Calculated properties

crystal; symmetry; system; theory; remark; result
PbAl₂BaO₆; R3̄; -; vdW-DF2; doubtful; orientationally averaged effective hole mass (harmonic average) 2.795 m₀
C₂N₄O₄S₃; C2/c; -3% biaxial strain in the (001) plane, other dimensions held; DD-r2SCANH; -; theoretical band-gap energy 3.82 eV
CoY₃Te; P2₁/m; -; PBEsol+DMFT; -; theoretical band-gap energy 0.00 eV
Co₄V₃Ge₄; Immm; -; PET-OMat-S (machine-learned potential); -; volume 13.3 Å³/atom
Ge₅Si₄C; Imm2; +0.5% biaxial strain in the (001) plane; SevenNet-l3i5 (machine-learned potential); -; "E_strain 0.317 meV per atom; direction-averaged in-plane stress σ_ip (positive for tension) 0.521 GPa"
Ba2La2O5; P21/c; -; r2SCAN meta-GGA; doubtful; orientationally averaged effective hole mass (harmonic average) 3.991 m₀
Al₃Mo₂; I4/mmm; at 3 GPa; GGA-PBEsol; -; volume 14.8 Å³/atom
CdNiMg₂; Fm3̄m; -; GGA-PBEsol; -; "average DOS within approximately ±0.2 eV of the Fermi level 0.395 states/eV per atom; ⟨v_F⟩ 8.507 10⁵ m/s; G_H 26.97 GPa; modulus of elasticity (Hill average) 72.01 GPa; C11 84.48 GPa; C12 67.06 GPa"
Ba3NbFe2S9; P-3m1; at 0.5 GPa; r2SCAN meta-GGA; -; relative change in volume ΔV/V_0 -0.747 %
SrRbCsH₄; Cmcm; -; AM05; -; orientationally averaged effective hole mass (harmonic average) 1.282 m₀
ordered Ru₂Si₀.₅Ge₀.₅; Pmn2₁; -; r2SCAN+rVV10; -; theoretical band-gap energy 0.00 eV
Ni₅CoSi₆; Pmm2; -; HSE06 hybrid DFT; -; volume 11.2 Å³/atom
GeAs2S2Te2; Pmm2; -; PET-OMat-S (machine-learned potential); -; minimum optical phonon frequency ω_min at the Γ point (imaginary modes negative) -191.9 cm^-1
Al₂CuCo; I4/mmm; -; DFT-LDA; doubtful: it includes the strain energy of another functional's geometry; formation energy -0.44 eV atom⁻¹
In2Al5P5As2; R3m; -; GGA-PBEsol; -; formation energy -0.41 eV atom⁻¹
ScAgHfS4; Imma; -; r2SCAN+rVV10; -; theoretical minimum direct band gap 0.979 eV
In₂Ti₆N; P3̄m1; -; GGA-PBEsol; -; formation energy -0.64 eV atom⁻¹
Zn₄Lu; I4/mmm; -; r2SCAN meta-GGA; -; formation energy -0.23 eV atom⁻¹
Sn₃AgAu₄Ca₂; P4̄m2; on the lattice of Sr2Au4AgSn3; PBEsol+U; -; average DOS within approximately ±0.2 eV of the Fermi level 0.365 states/eV per atom
ordered MgPbS₁.₅Se₀.₅; Cmm2; -; HSE06 hybrid DFT; -; theoretical band-gap energy 1.40 eV
Ge₃S₂Te₄; P3m1; -1% biaxial strain in the (0001) plane; HSE06 hybrid DFT; -; theoretical band-gap energy 0.00 eV
Fe3Co4Pd; Pm; -; GGA-PBEsol; -; "lattice parameter a 5.672 angstrom; b lattice parameter 2.775 angstrom; unit cell dimension c 5.788 angstrom; theoretical density 9.291 g/cm^3; mean nearest-neighbor separation 2.404 angstrom; ∠(a, c) of the conventional cell 90.30 deg"
MgAl2Se4; R-3m; -; r2SCAN+rVV10; -; theoretical minimum direct band gap 1.769 eV
Rh₂PtMn; P4/mmm; at 2.5 GPa; GGA-PBEsol; -; volume 13.4 Å³/atom